First-principles data

- Mo (Im-3m), substitutional-interstitial Ta-H pair (Ta on the Mo site), 108-site supercell, pair separation 1.90 Å, 2 common host neighbors, H coordinated by 3 Mo: DFT (r2SCAN) shortest H-Mo distance 1.82 Å